Compound; Symmetry; System; Theory; Remark; Result
antiperovskite Sr3NSb; Pm-3m; -; GGA-PBEsol; -; volume 27.2 Å³/atom
LiTaIrGa; F-43m; -; r2SCAN50; -; computed smallest direct gap 4.241 eV
tetragonal Pt2CuAl; I4/mmm, #139; -; GAM; -; "density of states within about 0.2 eV of the Fermi level 0.223 states/eV per atom; mean Fermi velocity 10.24 10⁵ m/s"
ZnCd5S4Se2; Cm; -; AM05; -; formation energy -0.60 eV/atom
tetragonal WPtAg; P4/nmm, #129; under biaxial strain of +1.2% in the (001) plane; r²SCAN; -; volume 16.2 Å³/atom
orthorhombic PbSnSeS; Pmm2, #25; -; BEEF-vdW; -; lowest optical phonon at the zone centre (negative if imaginary) -103.8 cm⁻¹
tetragonal Ru2AlSn; P4/mmm, #123; -; r²SCAN; -; volume 14.9 Å³/atom
orthorhombic La3Y3Li3Mg2Al; Imm2, #44; in the unit cell of La3Y3Zn3Mg2Al; HSEsol; -; computed band gap 0.00 eV
ZnGeO3; Amm2; +2.4% uniaxial strain along [010], other dimensions held; r²SCAN; without LO-TO splitting; highest zone-center phonon 812 cm-1
monoclinic Ag2Pb2S3; C2/m, #12; -; GGA-PBEsol; doubtful: the gap is so narrow that the bands may be inverted; hole mass (harmonic mean over directions) 0.438 m_e
orthorhombic Co4CuAgAl2; Cmmm, #65; -; r²SCAN; -; lowest optical phonon at the zone centre (negative if imaginary) 98.09 cm⁻¹
tetragonal AgCd2InO4; I-42m, #121; in the unit cell of AgZn2InO4; SevenNet-0+D3(BJ) (machine-learned potential); -; lowest optical phonon at the zone centre (negative if imaginary) -78.53 cm⁻¹
hexagonal HgZnSSe; P63mc, #186; -; HSE; -; lowest optical phonon at the zone centre (negative if imaginary) 25.30 cm⁻¹
rhombohedral Sc2In2AlN5; R3m, #160; -; r²SCAN; -; "lattice constant a 3.180 Å; lattice constant c 38.59 Å; density 6.140 g/cm³; mean distance to the nearest neighbour 2.216 Å; shortest distance from In to its first shell of neighbours 2.293 Å; longest distance from In to its first shell of neighbours 2.324 Å"
rhombohedral NaAgBr2; R-3m, #166; -; PBEsol+D3(BJ); -; volume 23.2 Å³/atom
monoclinic SrZrSi2O7; C2, #5; -; HSE; -; computed band gap 6.50 eV
monoclinic ZrTaSi2; P21/m, #11; -; r2SCAN+SOC; -; density of states within about 0.2 eV of the Fermi level 0.410 states/eV per atom
MgCdSTe; R3m; -1% biaxial strain in the (0001) plane; PET-OMAD-S (machine-learned potential); -; volume 28.0 Å³/atom
rhombohedral Ga7P4As3; R3m, #160; -; GGA-PBEsol; doubtful; static dielectric constant 13.8
AlB2-type ScB2; -; -; r²SCAN; -; density of states within about 0.4 eV of the Fermi level 0.270 states/eV per atom
EuLaZn3In; P3m1; -; r²SCAN; -; magnetic moment 1.23 μB/atom
Fr2CsCuF6; Fm-3m; -; HSE; -; volume 21.3 Å³/atom
tetragonal MgScTi; P4/nmm, #129; -; HSE; -; formation energy 0.04 eV/atom
tetragonal AlCo2Ni; P4/mmm, #123; -; GGA-PBEsol; -; "density of states within about 0.2 eV of the Fermi level 1.220 states/eV per atom; mean Fermi velocity 1.838 10⁵ m/s; spin polarisation near the Fermi level -73.18 %; largest spin moment on one atom 1.333 μB"